Computed values

crystal; space group; theory; lowest zone-center optical phonon frequency (negative if imaginary) [cm-1]
LaZnSi; I4_1md; PET-MAD-S 1.6 (machine-learned potential); 59.72
Pb2TaRuO6; R-3; PBEsol; 42.24
CsBaIrH6; F-43m; PBEsol; 70.53
In3Ga2P4Sb; Cm; MACE-MPA-0 (machine-learned potential); 52.51
Mg4PtPdGe2; P-6m2; PET-MAD-S 1.6 (machine-learned potential); 70.31
BaMgAg2In; I-4m2; PBEsol; 71.41
La5Pt2; C2/c; PET-OMAD-S (machine-learned potential); 29.04
MgZrRhIn; F-43m; LDA+SOC; 149.4
MgZn4Se4Te; Imm2; PET-OMat-S (machine-learned potential); 42.15
Li4SSe; P4/mmm; PET-OMat-S+D3(BJ) (machine-learned potential); 155.6
RhPdNiAl; F-43m; PBEsol; 164.1
HfZr4C4; I4/m; PBEsol; 133.1
Pd3Au2In2Sn; R3m; PET-OMAD-S (machine-learned potential); 36.95
BaZn2Al; R-3m; SevenNet-l3i5 (machine-learned potential); 67.62
Mo2S3Te; C2/m; rVV10; 22.97
Hf3Mo2Pd; Cmmm; PBEsol; 86.16